* initially bare Rh(111), after adsorbing 16.1 F per nm², reaction 1/2 F2(g) → F(surface), 0.75 nm² cell: rev-vdW-DF2//r²SCAN+rVV10 (remark: r2SCAN+rVV10 missed its lab check; a rebuilt layer, which a real surface needn't reach; r2SCAN+rVV10's magnetism here may be an artefact) mean energy of reaction for building up this coverage from zero -2.18 eV, interval-averaged reaction energy (coverage from 12.1/nm² to the current coverage) -1.79 eV
* (2×1) Ge(100) with H on every dimer atom, one each, after 4.7 nm⁻² of the H is displaced by F, reaction H(surface) + 1/2 F2(g) → F(surface) + 1/2 H2(g), 1.28 nm² cell: rev-vdW-DF2//r²SCAN+rVV10 (remark: r2SCAN+rVV10 missed its lab check on metals) mean energy of reaction for building up this coverage from zero -3.03 eV
* initially clean Ru(10$\bar{1}$0) after adsorption of 13.1 N atoms per nm², reaction N(g) → N(surface), 0.92 nm² cell: RPBE//r²SCAN+rVV10 (remark: r2SCAN+rVV10 missed its lab check; a rebuilt layer, which a real surface needn't reach; r2SCAN+rVV10's magnetism here may be an artefact) mean energy of reaction for building up this coverage from zero -4.92 eV
* originally adsorbate-free bixbyite Y$_2$O$_3$(111) following oxygen-to-bromine exchange (3.1 O removed per nm², 2 Br added per O removed), reaction O(surface) + 2 HBr(g) → 2 Br(surface) + H2O(g), 1.94 nm² cell: RPBE//r²SCAN+rVV10 (remark: not checked against measurements; a rebuilt layer, which a real surface needn't reach) mean energy of reaction for building up this coverage from zero -2.10 eV, interval-averaged reaction energy (coverage from 1.5/nm² to the current coverage) -1.36 eV
* initially clean Au(111) after adsorption of 20.6 F atoms per nm², reaction 1/2 F2(g) → F(surface), 0.87 nm² cell: r²SCAN+rVV10 (remark: this method missed its lab check; a rebuilt layer, which a real surface needn't reach) mean energy of reaction for building up this coverage from zero -1.71 eV, interval-averaged reaction energy (coverage from 13.7/nm² to the current coverage) -1.57 eV
* initially clean Ir(100) after adsorption of 10.2 Cl atoms per nm², reaction HCl(g) → Cl(surface) + 1/2 H2(g), 1.18 nm² cell: RPBE//r²SCAN+rVV10 (remark: r2SCAN+rVV10 missed its lab check) mean energy of reaction for building up this coverage from zero -0.23 eV
* α-quartz SiO2(10-10) with 7.6 vicinal silanols per nm², after replacing 0.8 OH per nm² by Cl, reaction OH(surface) + 1/2 Cl2(g) → Cl(surface) + 1/2 O2(g) + 1/2 H2(g), 1.31 nm² cell: r²SCAN+rVV10 (remark: not checked against measurements) mean energy of reaction for building up this coverage from zero 2.04 eV
* fluorinated anatase TiO$_2$(001) with 4.7 terminal F per nm², after adsorption of 1.6 HF per nm², reaction HF(g) → HF(surface, split or whole), 1.28 nm² cell: r²SCAN+rVV10 (remark: not checked against measurements; a rebuilt layer, which a real surface needn't reach) mean energy of reaction for building up this coverage from zero -1.35 eV, interval-averaged reaction energy (coverage from 0.8/nm² to the current coverage) -1.54 eV
* initially clean m-WO$_3$(001) with an adsorbed HF density of 3.7 × 10¹⁴ cm⁻², reaction HF(g) → HF(surface, split or whole), 1.08 nm² cell: r²SCAN+rVV10 (remark: not checked against measurements) mean energy of reaction for building up this coverage from zero -1.07 eV, interval-averaged reaction energy (coverage from 2.8/nm² to the current coverage) -1.13 eV
* initially clean Mo(211) after adsorption of 4.1 N atoms per nm², reaction NH3(g) → N(surface) + 3/2 H2(g), 0.97 nm² cell: rev-vdW-DF2//r²SCAN+rVV10 (remark: r2SCAN+rVV10 missed its lab check; a rebuilt layer, which a real surface needn't reach; r2SCAN+rVV10's magnetism here may be an artefact) mean energy of reaction for building up this coverage from zero -0.74 eV
* initially bare ZrN(100), after adsorbing 14.3 O per nm², reaction 1/2 O2(g) → O(surface), 0.84 nm² cell: r²SCAN+rVV10 (remark: not checked against measurements; a rebuilt layer, which a real surface needn't reach; the slab may be too thin) mean energy of reaction for building up this coverage from zero -3.95 eV, interval-averaged reaction energy (coverage from 9.5/nm² to the current coverage) -3.40 eV
* clean (100) surface of cubic TaN after uptake of 10.4 O atoms/nm², reaction H2O(g) → O(surface) + H2(g), 0.77 nm² cell: rev-vdW-DF2//r²SCAN+rVV10 (remark: not checked against measurements; a lower structure may exist; a rebuilt layer, which a real surface needn't reach; r2SCAN+rVV10's magnetism here may be an artefact; the slab may be too thin; the starting surface has a lower form) mean energy of reaction for building up this coverage from zero -1.79 eV
* hydroxylated rutile SnO$_2$ (110) surface (4.7 terminal OH/nm², 4.7 bridging OH/nm²) after Br substitution of 7.0 OH/nm², reaction OH(surface) + 1/2 Br2(g) → Br(surface) + 1/2 O2(g) + 1/2 H2(g), 1.29 nm² cell: RPBE//r²SCAN+rVV10 (remark: not checked against measurements; sensitive to the slab's thickness) mean energy of reaction for building up this coverage from zero 1.89 eV
* initially clean Ag(111) after adsorption of 13.9 O atoms per nm², reaction O(g) → O(surface), 0.86 nm² cell: RPBE//r²SCAN+rVV10 (remark: r2SCAN+rVV10 missed its lab check; a rebuilt layer, which a real surface needn't reach) mean energy of reaction for building up this coverage from zero -2.89 eV
* TiSi$_2$(C54)(001), rearranged from the bare surface, at 0.6 adsorbed N per nm², reaction 1/2 N2(g) → N(surface), 1.57 nm² cell: RPBE//r²SCAN+rVV10 (remark: not checked against measurements; a rebuilt layer, which a real surface needn't reach) mean energy of reaction for building up this coverage from zero -0.97 eV
* Cl-covered GaN(10$\bar{1}$0) at a coverage of 4.1 Cl atoms/nm², starting from the clean surface, reaction HCl(g) → Cl(surface) + 1/2 H2(g), 0.99 nm² cell: rev-vdW-DF2//r²SCAN+rVV10 (remark: not checked against measurements) mean energy of reaction for building up this coverage from zero -0.59 eV
* S/4H-SiC(11$\bar{2}$0) at 7.5 S per nm², starting from the bare surface, reaction H2S(g) → S(surface) + H2(g), 1.07 nm² cell: (RPA+rSE)@PBEsol//r²SCAN+rVV10 (remark: r2SCAN+rVV10 missed its lab check on metals) mean energy of reaction for building up this coverage from zero -1.44 eV
* H-covered InP(110) at a coverage of 10.9 H atoms/nm², starting from the clean surface, reaction 1/2 H2(g) → H(surface), 1.47 nm² cell: rev-vdW-DF2//r²SCAN+rVV10 (remark: r2SCAN+rVV10 missed its lab check on metals; a rebuilt layer, which a real surface needn't reach) mean energy of reaction for building up this coverage from zero -0.05 eV, interval-averaged reaction energy (coverage from 8.2/nm² to the current coverage) 0.31 eV
* hydroxylated α-Al2O3(0001), with 15.3 bridging OH per nm², after replacing 10.2 OH per nm² by Br, reaction OH(surface) + 1/2 Br2(g) → Br(surface) + 1/2 O2(g) + 1/2 H2(g), 1.37 nm² cell: RPBE//r²SCAN+rVV10 (remark: not checked against measurements; a rebuilt layer, which a real surface needn't reach) mean energy of reaction for building up this coverage from zero 2.03 eV
* rearranged hydroxylated (OH-terminated) hexagonal La$_2$O$_3$(0001) surface at an adsorbed HCl coverage of 5.0 nm⁻², reaction HCl(g) → HCl(surface, split or whole), 1.20 nm² cell: r²SCAN+rVV10 (remark: not checked against measurements; a rebuilt layer, which a real surface needn't reach) mean energy of reaction for building up this coverage from zero -2.22 eV, interval-averaged reaction energy (coverage from 3.3/nm² to the current coverage) -2.02 eV
* initially bare Pd(111), after adsorbing 5.1 O per nm², reaction O(g) → O(surface), 0.79 nm² cell: r²SCAN+rVV10 (remark: this method missed its lab check; a rebuilt layer, which a real surface needn't reach; its electronic state is in doubt; r2SCAN+rVV10's magnetism here may be an artefact) mean energy of reaction for building up this coverage from zero -4.15 eV
* initially clean Pt(111) after adsorption of 7.5 I atoms per nm², reaction 1/2 I2(g) → I(surface), 0.80 nm² cell: r²SCAN+rVV10 (remark: this method missed its lab check; a rebuilt layer, which a real surface needn't reach; r2SCAN+rVV10's magnetism here may be an artefact) interval-averaged reaction energy (coverage from 5.0/nm² to the current coverage) -0.64 eV
* Cl-covered AlN(10$\bar{1}$0) at a coverage of 2.2 Cl atoms/nm², starting from the clean surface, reaction 1/2 Cl2(g) → Cl(surface), 0.93 nm² cell: r²SCAN+rVV10 (remark: not checked against measurements) mean energy of reaction for building up this coverage from zero -2.10 eV
* W(110)-(2×1)-O (0.5 ML, threefold hollow sites) after adsorption of 7.1 F atoms/nm², reaction HF(g) → F(surface) + 1/2 H2(g), 1.13 nm² cell: r²SCAN+rVV10 (remark: this method missed its lab check; a rebuilt layer, which a real surface needn't reach) mean energy of reaction for building up this coverage from zero -1.13 eV